formula & system & method & remark & ²H NMR quadrupolar coupling parameter C_Q [MHz] & η (EFG) \\
\hline
a-In-Ga-O (cation ratio In:Ga = 1:1) & H atom (neighbours In at 1.77 Å (which has 5 O), In at 2.15 Å (6 O); nearest O at 2.54 and 2.58 Å) at interstitial H (charge -1; as H on metal; nearest metals In at 1.8 Å, In at 2.1 Å, Ga at 2.7 Å, In at 3.2 Å and Ga at 3.4 Å) & LAK on r²SCAN geometries & such values missed their lab check, which had only other elements; a learned potential made the glass; usually not the lowest form at this charge; includes a lasting rearrangement of the glass & 0.059 & 0.28 \\
a-In-Ga-O (cation ratio In:Ga = 2:1) & H atom (of a hydroxyl; nearest O at 0.978 and 2.09 Å; its O has In at 2.11 Å (which has 5 O), Ga at 2.18 Å (5 O), In at 2.29 Å (5 O)) at interstitial H (charge -1; as a hydroxyl; nearest metals Ga at 2.5 Å, In at 2.6 Å, In at 2.7 Å, Ga at 2.8 Å and In at 3.5 Å) & HSE06 on r²SCAN geometries & such values missed their lab check, which had only other elements; a learned potential made the glass; it may ionize in a larger cell; metals trap two of the electrons, and in HSE06 such forms are almost never as stable as charge +1 & 0.258 & 0.05 \\